Computed values

1. cubic Ti₄Co₃CaO₁₂ (space group Im-3): HSE06, on the structure from r2SCAN+U ε∞ 5.68